DFT results

Calculations on the reaction SiH2(NEt2)2 → C8H21N2Si* + H* (by C-H scission; SiH2(NEt2)2 = bis(diethylamino)silane) on clean (0001) facet of Ru (cell footprint 1.57 nm², gas pressure set to 10 Pa) with transition-state theory on r2SCAN+rVV10 (remark: this method missed its lab check on sticking probabilities; a lower path may exist; other bonds change too; with estimated vibrations) yield a common logarithm of the net per-site reaction rate in s⁻¹ at 150 °C, competition from other reactions ignored of 4.3, a common logarithm of the net per-site reaction rate in s⁻¹ at 250 °C, competition from other reactions ignored of 4.2, a common logarithm of the net per-site reaction rate in s⁻¹ at 350 °C, competition from other reactions ignored of 4.2 and a common logarithm of the net per-site reaction rate in s⁻¹ at 450 °C, competition from other reactions ignored of 4.2.

Calculations on the reaction [C2H3O2]* + Hf(NMe2)4 → NMe2* + [C2H3O2]Hf(NMe2)3 (Hf(NMe2)4 = tetrakis(dimethylamido)hafnium) at a full inhibitor layer of acetic acid (bound by AcOH + OH* → C2H3O2* + H2O; 3.4 per nm²), less one molecule per cell, on non-crystalline SiO₂ with 4.1 surface OH groups per square nanometer (cell footprint 1.45 nm², gas pressure set to 10 Pa) with transition-state theory on HSE06-D3(BJ)//r2SCAN+rVV10 (remark: not checked against measurements; an unconfirmed saddle; one patch of a glass that a learned potential made; the slab has a lower form; with estimated vibrations) yield a common logarithm of the net per-site reaction rate in s⁻¹ at 150 °C, competition from other reactions ignored of -1.1, a common logarithm of the net per-site reaction rate in s⁻¹ at 250 °C, competition from other reactions ignored of -1.9 and a common logarithm of the net per-site reaction rate in s⁻¹ at 350 °C, competition from other reactions ignored of -2.4.

Calculations on the reaction MoCl5 → MoCl4* + Cl* at a full inhibitor layer of C6H6 (bound by C6H6 → C6H5* + ½ H2; 2.7 per nm²), less one molecule per cell, on clean (110) facet of W (cell footprint 1.48 nm², gas pressure set to 10 Pa) with transition-state theory on r2SCAN+rVV10 (remark: not checked against measurements; from a constrained structure, not a true saddle; the product can fall back, so it assumes a further step that takes 1 s; with estimated vibrations) yield a common logarithm of the net per-site reaction rate in s⁻¹ at 250 °C, competition from other reactions ignored of -0.1, a common logarithm of the net per-site reaction rate in s⁻¹ at 400 °C, competition from other reactions ignored of 0.2 and a common logarithm of the net per-site reaction rate in s⁻¹ at 550 °C, competition from other reactions ignored of 0.3.

Calculations on the reaction MoO2Br2 → MoOBr2* + O* on bare Mo(110) (1.12 nm² cell, gas at 10 Pa) with transition-state theory on optB88-vdW//r2SCAN+rVV10 (remark: r2SCAN+rVV10 missed its lab check on sticking probabilities; a higher saddle may lie on the way; a structure isn't fully relaxed; an unconfirmed saddle; other bonds change too; the adsorbed molecule has a nearly broken bond; the product can fall back, so it assumes a further step that takes 1 s; with estimated vibrations) yield a common logarithm of the net per-site reaction rate in s⁻¹ at 150 °C, competition from other reactions ignored of 3.7, a common logarithm of the net per-site reaction rate in s⁻¹ at 250 °C, competition from other reactions ignored of 3.1, a common logarithm of the net per-site reaction rate in s⁻¹ at 350 °C, competition from other reactions ignored of 2.6 and a common logarithm of the net per-site reaction rate in s⁻¹ at 450 °C, competition from other reactions ignored of 2.2.

With transition-state theory on HSE06-D3(BJ)//r2SCAN+rVV10, we obtain for the reaction Mo(NMe2)4 → Mo(NMe2)3* + NMe2* (with one of the surface's OH2 pulled off it and onto the Mo in the product's settled form; Mo(NMe2)4 = tetrakis(dimethylamido)molybdenum) on non-crystalline Ta₂O₅ with 4.7 surface OH groups per square nanometer (cell footprint 1.27 nm², gas pressure set to 10 Pa) (remark: r2SCAN+rVV10 missed its lab check on sticking probabilities; an upper limit; crowded by its periodic images; from a constrained structure, not a true saddle; one patch of a glass that a learned potential made; the product can fall back, so it assumes a further step that takes 1 s; the slab has a lower form; with estimated vibrations) a common logarithm of the net per-site reaction rate in s⁻¹ at 150 °C, competition from other reactions ignored of 2.2, a common logarithm of the net per-site reaction rate in s⁻¹ at 250 °C, competition from other reactions ignored of -1.1, a common logarithm of the net per-site reaction rate in s⁻¹ at 350 °C, competition from other reactions ignored of -3.3 and a common logarithm of the net per-site reaction rate in s⁻¹ at 450 °C, competition from other reactions ignored of -4.9.

Calculations on the reaction BuPO3H2 → O2P(OH)Bu* + H* (by O-H scission; BuPO3H2 = butylphosphonic acid) on disordered RuO₂ layer on Ru(0001), with 3.8 OH per nm² (a model of ruthenium's native oxide) (cell footprint 1.57 nm², gas pressure set to 10 Pa) with transition-state theory on rev-vdW-DF2//r2SCAN+rVV10 (remark: this method missed its lab check on sticking probabilities; a lower path may exist; a lower, reacted state exists; a structure isn't fully relaxed; its electronic state is in doubt; one patch of a glass that a learned potential made; the product can fall back, so it assumes a further step that takes 1 s) yield a common logarithm of the net per-site reaction rate in s⁻¹ at 150 °C, competition from other reactions ignored of -1.8, a common logarithm of the net per-site reaction rate in s⁻¹ at 250 °C, competition from other reactions ignored of -1.9, a common logarithm of the net per-site reaction rate in s⁻¹ at 350 °C, competition from other reactions ignored of -4.2 and a common logarithm of the net per-site reaction rate in s⁻¹ at 450 °C, competition from other reactions ignored of -6.0.

With transition-state theory on optB88-vdW//r2SCAN+rVV10, we obtain for the reaction O-H* + Ru(EtCp)2 → O-Ru(EtCp)* + EtCpH (Ru(EtCp)2 = bis(ethylcyclopentadienyl)ruthenium) at a full inhibitor layer of trimethoxy(propyl)silane (bound by Si(nPr)(OMe)3 + H* → SiC5H13O2* + CH4O; 2.0 per nm²), less one molecule per cell, on amorphous WO₃ with 4.1 × 10¹⁴ OH/cm² (model of W native oxide) (cell footprint 1.46 nm², gas pressure set to 10 Pa) (remark: not checked against measurements; from a constrained structure, not a true saddle; one patch of a glass that a learned potential made; with estimated vibrations) a common logarithm of the net per-site reaction rate in s⁻¹ at 150 °C, competition from other reactions ignored of -4.8, a common logarithm of the net per-site reaction rate in s⁻¹ at 250 °C, competition from other reactions ignored of -2.0 and a common logarithm of the net per-site reaction rate in s⁻¹ at 350 °C, competition from other reactions ignored of -0.9.

Calculations on the reaction PH2(tBu) → PH(tBu)* + H* (opening one of the surface's Si-Si bonds; PH2(tBu) = (tert-butyl)phosphine) on Si(100)-(2×1), with one Cl on each dimer atom (1.18 nm² cell, gas at 10 Pa) with transition-state theory on rev-vdW-DF2//r2SCAN+rVV10 (remark: this method missed its lab check on sticking probabilities; the product can fall back, so it assumes a further step that takes 1 s; with estimated vibrations) yield a common logarithm of the net per-site reaction rate in s⁻¹ at 150 °C, competition from other reactions ignored of -19.8, a common logarithm of the net per-site reaction rate in s⁻¹ at 250 °C, competition from other reactions ignored of -18.8, a common logarithm of the net per-site reaction rate in s⁻¹ at 350 °C, competition from other reactions ignored of -18.1 and a common logarithm of the net per-site reaction rate in s⁻¹ at 450 °C, competition from other reactions ignored of -17.6.

With transition-state theory on rev-vdW-DF2//r2SCAN+rVV10, we obtain for the reaction [C4H9S]* + Mo(MeCp)(CO)2(NO) → [C4H9S]Mo(MeCp)(CO)(NO)* + CO (Mo(MeCp)(CO)2(NO) = dicarbonyl(methylcyclopentadienyl)(nitrosyl)molybdenum) at a full inhibitor layer of butanethiol (bound by BuSH → C4H9S* + ½ H2; 5.6 per nm²) on clean TiN(100) (cell footprint 1.78 nm², gas pressure set to 10 Pa) (remark: not checked against measurements; from a constrained structure, not a true saddle; the final products' energy is unknown; the reference layer relaxed to a lower form; with estimated vibrations) a common logarithm of the net per-site reaction rate in s⁻¹ at 150 °C, competition from other reactions ignored of -54.6, a common logarithm of the net per-site reaction rate in s⁻¹ at 250 °C, competition from other reactions ignored of -44.9 and a common logarithm of the net per-site reaction rate in s⁻¹ at 350 °C, competition from other reactions ignored of -38.2.

Calculations on the reaction Ru(tmm)(CO)3 → Ru(tmm)(CO)2* + CO (Ru(tmm)(CO)3 = tricarbonyl(trimethylenemethane)ruthenium) at a full inhibitor layer of ethanol (bound by EtOH + OH* → C2H5O* + H2O; 5.4 per nm²) on amorphous Al2O3 with 7.2 OH per nm² (1.11 nm² cell, gas at 10 Pa) with transition-state theory on rev-vdW-DF2//r2SCAN+rVV10 (remark: not checked against measurements; from a constrained structure, not a true saddle; one patch of a glass that a learned potential made; the final products' energy is unknown; the slab has a lower form; with estimated vibrations) yield a common logarithm of the net per-site reaction rate in s⁻¹ at 150 °C, competition from other reactions ignored of -56.2, a common logarithm of the net per-site reaction rate in s⁻¹ at 250 °C, competition from other reactions ignored of -45.5 and a common logarithm of the net per-site reaction rate in s⁻¹ at 350 °C, competition from other reactions ignored of -38.3.

Calculations on the reaction Ru(EtCp)2 → C14H17Ru* + H* (by C-H scission; Ru(EtCp)2 = bis(ethylcyclopentadienyl)ruthenium) at a full inhibitor layer of acetylacetone (enol) (bound by Hacac → C5H7O2* + ½ H2; 2.7 per nm²) on clean (111) facet of Cu (cell footprint 1.48 nm², gas pressure set to 10 Pa) with transition-state theory on rev-vdW-DF2//r2SCAN+rVV10 (remark: not checked against measurements; an unconfirmed saddle; assumes that the H is carried off; the inhibitors move aside, over an unknown barrier; with estimated vibrations) yield a common logarithm of the net per-site reaction rate in s⁻¹ at 150 °C, competition from other reactions ignored of -15.2, a common logarithm of the net per-site reaction rate in s⁻¹ at 250 °C, competition from other reactions ignored of -12.4 and a common logarithm of the net per-site reaction rate in s⁻¹ at 350 °C, competition from other reactions ignored of -10.5.

With transition-state theory on r2SCAN+rVV10, we obtain for the reaction C4H9S* + H2O → BuSH + OH* at a full inhibitor layer of butanethiol (bound by BuSH + OH* → C4H9S* + H2O; 3.3 per nm²) on non-crystalline HfO₂ with 6.7 surface OH groups per square nanometer (cell footprint 1.19 nm², gas pressure set to 10 Pa) (remark: this method missed its lab check on layers' densities and losses; an upper limit; from a constrained structure, not a true saddle; one patch of a glass that a learned potential made; with estimated vibrations) a common logarithm of the net per-site reaction rate in s⁻¹ at 150 °C, competition from other reactions ignored of -0.4, a common logarithm of the net per-site reaction rate in s⁻¹ at 250 °C, competition from other reactions ignored of 0.3, a common logarithm of the net per-site reaction rate in s⁻¹ at 350 °C, competition from other reactions ignored of 0.8 and a common logarithm of the net per-site reaction rate in s⁻¹ at 450 °C, competition from other reactions ignored of 1.2.

Calculations on the reaction O-H* + Hf(NO3)4 → O-Hf(NO3)3* + HNO3 on model native oxide of Cu: Cu₂O(100), bridging OH coverage 5.6 per nm² (cell footprint 1.43 nm², gas pressure set to 10 Pa) with transition-state theory on rev-vdW-DF2//r2SCAN+rVV10 (remark: this method missed its lab check on sticking probabilities) yield a common logarithm of the net per-site reaction rate in s⁻¹ at 150 °C, competition from other reactions ignored of 4.1, a common logarithm of the net per-site reaction rate in s⁻¹ at 250 °C, competition from other reactions ignored of 4.0, a common logarithm of the net per-site reaction rate in s⁻¹ at 350 °C, competition from other reactions ignored of 4.0 and a common logarithm of the net per-site reaction rate in s⁻¹ at 450 °C, competition from other reactions ignored of 3.7.

With transition-state theory on rev-vdW-DF2//r2SCAN+rVV10, we obtain for the reaction OH* + aniline → NHPh* + H2O on β-Si3N4(0001) with 6.0 OH and 6.0 NH per nm² (1.50 nm² cell, gas at 10 Pa) (remark: this method missed its lab check on sticking probabilities; the slab has a lower form) a common logarithm of the net per-site reaction rate in s⁻¹ at 150 °C, competition from other reactions ignored of -22.9, a common logarithm of the net per-site reaction rate in s⁻¹ at 250 °C, competition from other reactions ignored of -18.7, a common logarithm of the net per-site reaction rate in s⁻¹ at 350 °C, competition from other reactions ignored of -15.9 and a common logarithm of the net per-site reaction rate in s⁻¹ at 450 °C, competition from other reactions ignored of -13.9.

Calculations on the reaction O-H* + Hf(NMe2)4 → O-Hf(NMe2)3* + HNMe2 (Hf(NMe2)4 = tetrakis(dimethylamido)hafnium) at a full inhibitor layer of pyridine (bound by pyridine + H* → C5H6N*; 1.4 per nm²), less one molecule per cell, on non-crystalline TiO₂ with 4.1 surface OH groups per square nanometer (cell footprint 1.46 nm², gas pressure set to 10 Pa) with transition-state theory on optB88-vdW//r2SCAN+rVV10 (remark: not checked against measurements; from a constrained structure, not a true saddle; one patch of a glass that a learned potential made; with estimated vibrations) yield a common logarithm of the net per-site reaction rate in s⁻¹ at 150 °C, competition from other reactions ignored of 4.1, a common logarithm of the net per-site reaction rate in s⁻¹ at 250 °C, competition from other reactions ignored of 4.1 and a common logarithm of the net per-site reaction rate in s⁻¹ at 350 °C, competition from other reactions ignored of 4.0.